DFT results

Formula	Symmetry	Method	Result
ScHfSe₃	C2/m, No. 12	r2SCAN	EFG tensor eigenvalue Vzz for Sc 1.24 ×10²¹ V/m²; ηQ(Sc) 0.65; Sc quadrupolar coupling magnitude 6.62 MHz; highest Sc NQR frequency 1.36 MHz; EFG tensor eigenvalue Vzz for Hf 5.91 ×10²¹ V/m²; ηQ(Hf) 0.37
Sr3TiTa2O9	C2/m	r²SCAN+U	EFG tensor eigenvalue Vzz for Ti 3.61 ×10²¹ V/m²; ηQ(Ti) 0.06; Ti quadrupolar coupling magnitude 21.6 MHz; highest Ti NQR frequency 4.62 MHz
KPbBiCl₆	P-31c, No. 163	r²SCAN+rVV10	EFG tensor eigenvalue Vzz for K 0.41 ×10²¹ V/m²; ηQ(K) 0.00; K quadrupolar coupling magnitude 0.593 MHz; highest K NQR frequency 0.296 MHz; EFG tensor eigenvalue Vzz for Pb 5.88 ×10²¹ V/m²; ηQ(Pb) 0.00
C₇H₇Br₂N	P2₁/c, No. 14	r²SCAN+rVV10	EFG tensor eigenvalue Vzz for N -9.30 ×10²¹ V/m²; ηQ(N) 0.26; N quadrupolar coupling magnitude 4.60 MHz; highest N NQR frequency 3.74 MHz
NaCdCl₃	R-3, No. 148	r²SCAN+rVV10	EFG tensor eigenvalue Vzz for Na 0.121 ×10²¹ V/m²; ηQ(Na) 0.00; Na quadrupolar coupling magnitude 0.305 MHz; highest Na NQR frequency 0.152 MHz; EFG tensor eigenvalue Vzz for Cd 0.84 ×10²¹ V/m²; ηQ(Cd) 0.00
Y₂AlSnC	P4/mmm, No. 123	r2SCAN	EFG tensor eigenvalue Vzz for Sn -12.8 ×10²¹ V/m²; ηQ(Sn) 0.00; EFG tensor eigenvalue Vzz for C 1.92 ×10²¹ V/m²; ηQ(C) 0.00
BaCoPuSe3	Cmcm	r²SCAN+rVV10	EFG tensor eigenvalue Vzz for Ba -2.19 ×10²¹ V/m²; ηQ(Ba) 0.94; Ba quadrupolar coupling magnitude 12.5 MHz; highest Ba NQR frequency 7.11 MHz; EFG tensor eigenvalue Vzz for Co -2.34 ×10²¹ V/m²; ηQ(Co) 0.27
MgFe₆Ge₆	P6/mmm, No. 191	r2SCAN	EFG tensor eigenvalue Vzz for Mg -0.41 ×10²¹ V/m²; ηQ(Mg) 0.00; Mg quadrupolar coupling magnitude 1.96 MHz; highest Mg NQR frequency 0.587 MHz; EFG tensor eigenvalue Vzz for Fe -4.12 ×10²¹ V/m²; ηQ(Fe) 0.37
C₁₂H₈O₂N₄	C2/m, No. 12	r²SCAN+rVV10	EFG tensor eigenvalue Vzz for O -18.4 ×10²¹ V/m²; ηQ(O) 0.21; O quadrupolar coupling magnitude 11.4 MHz; highest O NQR frequency 3.39 MHz
Na₂Ba₆Si₄O₁₅	P2₁/c, No. 14	r2SCAN	EFG tensor eigenvalue Vzz for Na 1.25 ×10²¹ V/m²; ηQ(Na) 0.54; Na quadrupolar coupling magnitude 3.16 MHz; highest Na NQR frequency 1.65 MHz
Ca₅TaN₅	Pbcm, No. 57	r2SCAN	EFG tensor eigenvalue Vzz for Ta -17.4 ×10²¹ V/m²; ηQ(Ta) 0.17; Ta quadrupolar coupling magnitude 1331 MHz; highest Ta NQR frequency 285 MHz
Rh3Al	P63/mmc	r2SCAN	EFG tensor eigenvalue Vzz for Rh 1.46 ×10²¹ V/m²; ηQ(Rh) 0.03; EFG tensor eigenvalue Vzz for Al 0.00 ×10²¹ V/m²
NiRu₃As₈	P2/m, No. 10	r2SCAN	EFG tensor eigenvalue Vzz for Ni 2.50 ×10²¹ V/m²; ηQ(Ni) 0.75; Ni quadrupolar coupling magnitude 9.78 MHz; highest Ni NQR frequency 5.33 MHz
ScVFe	Imma, No. 74	r2SCAN	EFG tensor eigenvalue Vzz for Sc 1.15 ×10²¹ V/m²; ηQ(Sc) 0.59; Sc quadrupolar coupling magnitude 6.12 MHz; highest Sc NQR frequency 1.26 MHz; EFG tensor eigenvalue Vzz for V -2.55 ×10²¹ V/m²; ηQ(V) 0.66
Mg₄PdZn	I422, No. 97	r2SCAN	EFG tensor eigenvalue Vzz for Mg -1.54 ×10²¹ V/m²; ηQ(Mg) 0.72; Mg quadrupolar coupling magnitude 7.41 MHz; highest Mg NQR frequency 2.05 MHz; EFG tensor eigenvalue Vzz for Pd -5.88 ×10²¹ V/m²; ηQ(Pd) 0.00
Ca₂Rh₃PtGe₄	P-4m2, No. 115	r2SCAN	EFG tensor eigenvalue Vzz for Ca 1.01 ×10²¹ V/m²; ηQ(Ca) 0.06; Ca quadrupolar coupling magnitude 0.992 MHz; highest Ca NQR frequency 0.212 MHz